- TaLi3Te4 in P-43m, cubic: DFT (r2SCAN) energy of formation -0.80 eV/atom
- AgLuOSe in Ibca, orthorhombic: r2SCAN+rVV10 energy of formation -2.13 eV/atom